Calculated properties

[HSE06+D3] beta-PbO in Pbcm, at 1 GPa: theoretical band gap = 3.0 eV [observed: PbO (massicot (β), Pbcm) at ambient pressure: band gap = 2.8 eV (approximate value)]
[HSEsol] orthorhombic Pt₂Ni₃Co₅ in Amm2, #38, +4.5% shear strain between [010] and [001]: density of states within about 0.2 eV of the Fermi level = 0.293 states/eV per atom, spin polarisation near the Fermi level = -27.78 %, largest spin moment on one atom = 2.254 μB
[mBEEF] ilmenite-type LiNbO3 in R-3, +0.75% uniaxial strain along [1-100]: theoretical smallest direct gap = 4.461 eV [observed: unstrained LiNbO3 (R3c): smallest direct gap = 4.3 eV (single crystal, 298 K, direct transition)]
[r²SCAN] monoclinic RhFeF₅ in C2/c, #15: largest spin moment on one atom = 3.770 μB
[r2SCAN+D3(BJ)] LiH4PCO3 in P21/c (remark: doubtful): hole mass (harmonic mean over directions) = 4.129 m_e
[HSE06] Zr4PdPtNi2Si4 in Pm: mean distance from the Zr site to its 10 nearest neighbours = 2.808 Å
[GGA-PBEsol] orthorhombic ZrHfO₂Se₂ in Pmm2, #25, at 6 GPa: theoretical band gap = 0.7 eV
[GGA-PBEsol] Nb9AsO25 in P4/n, +3% uniaxial strain along [110], other dimensions held (remark: doubtful): mean electron effective mass = 1.07 electron masses
[LDA] orthorhombic FeMnGe in Pmmn, #59, +2.4% biaxial strain in the (001) plane: net magnetic moment = 1.5 μB per atom
[HSE06] tetragonal Mg₅La₂Si₃ in P4mm, #99 (remark: doubtful: it includes the strain energy of another functional's geometry): formation energy = -0.4 eV per atom
[r²SCAN] tetragonal Ni₂PdPt₂Co₅ in P4/mmm, #123 (remark: doubtful: it includes the strain energy of another functional's geometry): formation energy = 0.0 eV per atom
[GAM] rhombohedral RuW₄Nb₂Ta in R3̄m, #166: volume = 16 Å³ per atom
[r²SCAN] tetragonal AlLu₄Mg₃ in P4/mmm, #123, on the lattice of Mg3Sc4Al: density of states within about 0.2 eV of the Fermi level = 0.699 states/eV per atom, shear modulus (Hill average) = 41.95 GPa, Young's modulus (Hill average) = 105.8 GPa, elastic constant C11 = 99.97 GPa, elastic constant C12 = 57.74 GPa, elastic constant C13 = 63.65 GPa
[HSEsol] tetragonal Pb₄S₂SeTe in I4̄2m, #121: mean electron effective mass = 0.39 electron masses
[EAM (force field)] orthorhombic MoTa₄Zr in Amm2, #38, +3% biaxial strain in the (010) plane: energy relative to the unstrained cell = 22.09 meV/atom, mean in-plane stress, positive in tension = 6.452 GPa
[GGA-PBEsol] orthorhombic Ag₂AsOF₅ in Imm2, #44, +1% biaxial strain in the (001) plane: median energy of the optical transitions = 9.091 eV, energy relative to the unstrained cell = 0.416 meV/atom, mean in-plane stress, positive in tension = 0.713 GPa